Computed values

Q: What does r2SCAN give for Bi substituting for Si (site 3 of 5) in SiC [P3m1] (1 in 20) (remark: doubtful)?
A: The substitution energy is 6.9 eV.

Q: What does PBE give for Mn at the Cu position in chalcopyrite copper gallium diselenide (-1.6% biaxial strain in the (001) plane, 1/8 doping) (remark: doubtful: it includes the strain energy of another functional's geometry)?
A: The substitution energy is 0.8 eV.

Q: What does PBEsol give for Zr at the Nb position in bismuth niobate (BiNbO$_{4}$) [P2/c] (1 of 4 replaced) (remark: doubtful: it includes the strain energy of another functional's geometry)?
A: The substitution energy is -0.1 eV.

Q: What does rSCAN give for Cd substituting for Mg in Mg4SnSiO8 [F-43m] (1 in 8) (remark: doubtful: it includes the strain energy of another functional's geometry)?
A: The substitution energy is 4.4 eV.

Q: What does PBE+D3(BJ) give for Cd substituting for Tl in Li5TlIn [R3m] (1 in 4) (remark: doubtful: it includes the strain energy of another functional's geometry)?
A: The substitution energy is 0.2 eV.

Task: estimate the r2SCAN result for Pb substituting for Mg (next to 6 Cd and 6 Mg) in Mg2Cd [Cmcm] (1 in 24) (remark: doubtful: it includes the strain energy of another functional's geometry).
Answer: substitution energy 0.5 eV

Task: estimate the PBEsol result for Mo substituting for W in W [Im-3m] (1 in 32).
Answer: substitution energy 0.0 eV

Q: What does PBEsol give for Bi at the Mg position in KMgScN$_{2}$ [P-4m2] (1 of 8 replaced)?
A: The substitution energy is 3.0 eV.